DFT results

Task: estimate the DFT-HSE06 result for ZnSO4 (I-4).
Answer: theoretical band gap 6.63 eV

Q: What does DFT-HSE06 give for Rb3TeO3F3 (R3)?
A: The theoretical band gap is 4.67 eV.

Task: estimate the DSH result for Rb2SrCd2O4 (C2/m).
Answer: theoretical band gap 4.05 eV

Q: What does PBEsol+D3(BJ) give for Li4Mg3ZnAs4 (P-43m)?
A: The theoretical band gap is 1.19 eV.

Q: What does TM give for Ca2Rh3As (R-3m)?
A: The theoretical band gap is 0.00 eV.

Q: What does DFT-r2SCAN give for AlB2-type TaB2 (P6/mmm)?
A: The theoretical band gap is 0.00 eV.
Experiment gives it a band gap of 0 eV (metallic, no gap).

Q: What does HSEsol give for ZrSe2 (R-3m) (+1.5% biaxial strain in (0001), no Poisson relaxation)?
A: The theoretical band gap is 1.08 eV.
Measurements on unstrained ZrSe2 (1T, P-3m1) find a band gap of 1.1 eV.

Q: What does B3PW91 give for orthorhombic ZnGeN2 (Pna2_1) ((001) in-plane biaxial strain of +1.5%)?
A: The theoretical band gap is 3.45 eV.
Measurements on ZnGeN2 (Pna21) find a band gap of 3.4 eV (vapor-liquid-solid grown, photoluminescence).

Task: estimate the DFT-r2SCAN result for ordered GaSb0.25P0.75 (P-43m).
Answer: theoretical band gap 0.74 eV

Q: What does r2SCAN+D3(BJ) give for Mg3HgTe4 (P-43m) (+3% uniaxial strain along [001], other dimensions held)?
A: The theoretical band gap is 1.48 eV.

Q: What does PBEsol+DMFT give for Ba2ZrTiN4 (I-4) (lattice parameters set to Ba2HfZrN4 values)?
A: The theoretical band gap is 2.87 eV.

Q: What does optPBE-vdW give for Nb11Os (Immm) (pressure: 6 GPa)?
A: The theoretical band gap is 0.00 eV.